First-principles data

Task: estimate the HSE06 result for Ti4C5 (space group I4/m, No. 87).
Answer: average DOS within approximately ±0.2 eV of the Fermi level 0.275 states/eV per atom

Task: estimate the r²SCAN result for NiRuMo6 (space group Pm-3, No. 200).
Answer: average DOS within approximately ±0.2 eV of the Fermi level 1.193 states/eV per atom

Q: What does r2SCAN+rVV10 give for Co2ScBSi (space group I4mm, No. 107)?
A: The average DOS within approximately ±0.2 eV of the Fermi level is 0.358 states/eV per atom.

Task: estimate the PBEsol result for AcAgPH (space group P4/nmm, No. 129).
Answer: average DOS within approximately ±0.2 eV of the Fermi level 0.029 states/eV per atom

Q: What does OFR2 give for TiSe (space group P63/mmc)?
A: The average DOS within approximately ±0.2 eV of the Fermi level is 0.612 states/eV per atom and the avg. Fermi velocity vF is 2.545 10⁵ m/s.

Q: What does r²SCAN give for TaNb2HfN4 (space group P3m1, No. 156) (using the HfNb2VN4 cell parameters)?
A: The average DOS within approximately ±0.2 eV of the Fermi level is 0.183 states/eV per atom.

Q: What does r²SCAN give for NiAs-type NbS (space group P63/mmc) (+2% uniaxial strain along [1-100], other dimensions held)?
A: The average DOS within approximately ±0.2 eV of the Fermi level is 0.657 states/eV per atom, the avg. Fermi velocity vF is 5.323 10⁵ m/s, the E_strained − E_unstrained is 4.643 meV/atom and the applied uniaxial stress (σ > 0 for tension) is 4.960 GPa.

Q: What does HSE06 give for ZnCo4Mn3 (space group R-3m, No. 166)?
A: The average DOS within approximately ±0.2 eV of the Fermi level is 0.260 states/eV per atom, the DOS spin polarization near EF is 4.03 % and the largest atomic spin magnetic moment is 4.049 μB.

Q: What does vdW-DF give for Pd8CuCo (space group Cmmm, No. 65) (3 GPa)?
A: The average DOS within approximately ±0.2 eV of the Fermi level is 1.544 states/eV per atom, the DOS spin polarization near EF is -40.30 % and the largest atomic spin magnetic moment is 2.052 μB.

Q: What does LDA (VWN) give for PdPtZr2 (space group Cmmm, No. 65)?
A: The average DOS within approximately ±0.2 eV of the Fermi level is 1.081 states/eV per atom and the avg. Fermi velocity vF is 4.450 10⁵ m/s.

Task: estimate the PBEsol+SOC result for AgPt2Mg3 (space group P4/mmm, No. 123).
Answer: average DOS within approximately ±0.2 eV of the Fermi level 0.269 states/eV per atom

Q: What does PBEsol give for Pt5Rh (space group P4/mmm)?
A: The average DOS within approximately ±0.2 eV of the Fermi level is 1.751 states/eV per atom, the Hill-averaged shear modulus GH is 85.37 GPa, the aggregate Young's modulus Y (VRH) is 233.2 GPa, the elastic tensor component C11 is 422.4 GPa, the elastic tensor component C12 is 208.2 GPa and the elastic tensor component C13 is 243.4 GPa.